Calculated properties

YFe₂Ge₂ in I4/mmm, Co(Fe), 1 in 10
functional: DFT (r2SCAN)
remark: doubtful: it includes the strain energy of another functional's geometry
substitutional energy: -0.27 eV

Ta₅W₄Zn, thin (101)-oriented layer, about 13 Å thick ({510} on the underlying cubic axes), with V for the outermost Ta
functional: DFT (r2SCAN)
mean density of states in a window of roughly ±0.2 eV centred on E_F: 0.631 states/eV per atom
electron spin polarization in an energy window around E_F: 12.19 %
largest atomic spin magnetic moment: 2.323 μB

RbCaCl3 in P4/mbm, (100) surface, 7.4 Å film
functional: DFT (r2SCAN)
surface energy per unit area: 0.28 J/m²

Pd₄AuCu₃ in P4/mmm
functional: DFT (PBEsol)
cell parameter a: 3.857 Å
lattice parameter c: 7.384 Å

FrAuSe in Cmcm, neutral V(Au), 24-atom cell
functional: DFT-LDA
remark: doubtful: the moment doesn't fit the electron count, so bands are partly filled on this k-mesh
net spin magnetisation per cell: 0.617 μB
largest atomic spin magnetic moment: 0.068 μB

LaPtAs(110) surface in I4₁md, 4.5 Å film
functional: TM
remark: doubtful: it includes the strain energy of another functional's geometry
surface energy per unit area: 1.20 J/m²

orthorhombic perovskite PZO in Pbam, Hf(Zr), 1 in 8
functional: r²SCAN+rVV10
computed width of the largest electronic gap close to E_F: 3.295 eV
computed highest occupied to lowest unoccupied eigenvalue gap: 3.295 eV

LaAgCu, (110) film, about 8 Å thick (on the ordered crystal's own axes), with Sc for the outermost La
functional: hybrid DFT (HSE06)
computed energy band gap: 0.00 eV

GaAlBAs₃ in Imm2, neutral V(Ga), 54-atom cell, from the pure elements
functional: DFT (r2SCAN)
remark: doubtful
E_f: 2.59 eV

Mn₂Ni₃Si in P6₃/mmc, In(Si), 1 in 6
functional: SOGGA
remark: doubtful: it includes the strain energy of another functional's geometry
substitutional energy: 2.59 eV

KGaPo₂(101) surface in I4/mcm, 8.2 Å film
functional: HSE12
computed direct gap E_g,dir: 2.134 eV

Hf₃Ir₂Au₃ in P6̄2m, neutral Hf(Ir), 24-atom cell
functional: DFT (r2SCAN)
avg. 1NN radial relaxation around the defect (+ outward, − inward): 0.047 Å
largest displacement of a host atom: 0.456 Å

lutetium scandate in Pnma
functional: hybrid DFT (HSE06)
computed energy band gap: 6.45 eV

LuCo₂Ge₂(100) surface in I4/mmm, 7.7 Å film
functional: r²SCAN+rVV10
work function φ: 4.42 eV

ZrAu in P4/nmm, In(Au), 1 in 16
functional: MACE-MPA-0 (machine-learned potential)
substitutional energy: 0.93 eV

HfNbCoSi₂ in C2/m
functional: HSE12s
mean density of states in a window of roughly ±0.4 eV centred on E_F: 0.364 states/eV per atom

NbRhNi in Amm2
functional: PET-OMat-S (machine-learned potential)
formation energy from the elements: -0.33 eV/atom

MgTiCu₄In₂ in P4/mmm, neutral In(Cu), 32-atom cell, from the pure elements
functional: PET-OMat-S (machine-learned potential)
E_f: 1.26 eV

Nb₂V₂C₃(001) surface in C2/m, 14.9 Å film
functional: PET-MAD-S 1.6 (machine-learned potential)
surface energy per unit area: 2.46 J/m²

Pt3B2 in R-3c, (10-10) surface, 3.4 Å film
functional: hybrid DFT (HSE06)
mean density of states in a window of roughly ±0.2 eV centred on E_F: 0.236 states/eV per atom

silver tantalate(101) surface in P4/mbm, 6.4 Å film
functional: DFT (PBEsol)
surface energy per unit area: 0.66 J/m²

Sc5Si3 in P63/mcm, neutral Sc vacancy (8-fold site), 32-atom cell, Si-rich
functional: SevenNet-l3i5 (machine-learned potential)
E_f: 1.43 eV

Cu3AsTe4 in Pmn21, (110) surface, 10.9 Å film
functional: r²SCAN+SOC
work function φ: 5.23 eV

Y3NiIn5 in P-62m
functional: DFT (r2SCAN)
cell parameter a: 7.434 Å
lattice parameter c: 4.412 Å
crystallographic density D_x: 7.072 g cm⁻³
average nearest-neighbor distance: 2.869 Å
min. internuclear distance: 2.817 Å